DFT results

compound  space group  functional  remark  highest optical phonon frequency at Γ [cm^-1]
Cd4SiGeO8  F-43m  MACE-MPA-0 (machine-learned potential)  without LO-TO splitting  734
Sc2O2Se  P-3m1, no. 164  PBEsol  without LO-TO splitting  496